Calculated properties

Compound  Space group  Case  Method  Remark  Surface energy [J/m2]  experiment
SrSn2O3  Pcca  (010) surface  r2SCAN+rVV10  -  0.08  -
BiIrSe  P213  (210) surface  DFT (r2SCAN)  -  0.97  -
YSc2Mg2  Cmcm, no. 63  (001) surface  DFT (r2SCAN)  -  1.04  -
ZrRh2Cd  Fm-3m  (110) surface  DFT (r2SCAN)  -  1.74  -
ordered CdGeSb0.5As1.5  C2, no. 5  (10-1) surface  r2SCAN+rVV10  -  0.74  -
Li2PdBr4  C2/m, no. 12  (021) surface  r2SCAN+rVV10  perhaps lowered by a distortion  0.28  -
La6Zn2O10(O2)  Cm, no. 8  (22-1) surface  DFT (r2SCAN)  -  0.86  -
Tb3Ir3Ga8  Immm, no. 71  (010) surface  DFT (r2SCAN)  -  1.43  -
CaNi4Sn2  I4/mcm  (310) surface, no spin  DFT (r2SCAN)  -  1.19  -
Ce3HgO  Pm-3m, no. 221  (110) surface  r2SCAN+rVV10  -  1.21  -
Au  -  (331) surface  DFT (r2SCAN)  -  1.00  Au (Fm-3m): mean surface energy 1.39 J/m² (at the melting point)
HfNb2Re  Fm-3m, no. 225  (110) surface  DFT (r2SCAN)  -  2.28  -
ScFeC2  P4/nmm, no. 129  (111) surface, spin-restricted  DFT (r2SCAN)  -  1.62  -
CaY2S2F4  I4/mmm, no. 139  (100) surface  DFT (r2SCAN)  -  0.85  -
Zr8ON2  C2/m, no. 12  (111) surface  r2SCAN+rVV10  -  2.17  -
La3CuGeSe7  P6_3, no. 173  (10-12) surface  DFT (r2SCAN)  may be polar  0.60  -
Ag2BeSnTe4  I-42m  (213) surface  r2SCAN+rVV10  -  0.44  -
Ce3Bi2S  Immm, no. 71  (101) surface  DFT (r2SCAN)  -  0.77  -
AgIn2I3  Pnma, no. 62  (011) surface  r2SCAN+rVV10  -  0.22  -
Ag4Al7  C2/m, no. 12  (20-3) surface  DFT (r2SCAN)  -  0.91  -
SrMg2O3  Immm, no. 71  (010) surface  DFT (r2SCAN)  -  1.09  -
AgCuCdSnSe4  I-4, no. 82  (112) surface  r2SCAN+rVV10  -  0.56  -
CuHg2InS4  I-4  (110) surface  DFT (r2SCAN)  -  0.42  -
Cd4GeS6  Cc, no. 9  (001) surface  DFT (r2SCAN)  -  0.46  -
CsRh2P2  I4/mmm, no. 139  (001) surface  DFT (r2SCAN)  -  0.34  -
Sc6As5S  C2/m, no. 12  (10-1) surface  DFT (r2SCAN)  -  0.71  -
Ba4CaSnSi8B4O28  Fmm2  (001) surface  DFT (r2SCAN)  may be polar  1.16  -
Sc7V9O24  P1  (-311) surface  r2SCAN+U+rVV10  may be polar  1.36  -
AgIn2  Fm-3m, no. 225  (310) surface  DFT (r2SCAN)  -  0.67  -
Cu2ScO4  C2/c, no. 15  (110) surface  DFT (r2SCAN)  may be polar  1.45  -
CdAs2  I4122  (110) surface  DFT (r2SCAN)  -  0.60  -
SrIBr  Pnma, no. 62  (210) surface  r2SCAN+rVV10  perhaps lowered by a distortion  0.31  -